DFT results

DFT (r2SCAN) run on Ca2GaSnN [P21/m] finished: mean Bader basin volume (Ca) = 14.5 Å³, mean Bader basin volume (Ga) = 20.6 Å³, mean Bader basin volume (Sn) = 42.3 Å³, mean Bader basin volume (N) = 19.9 Å³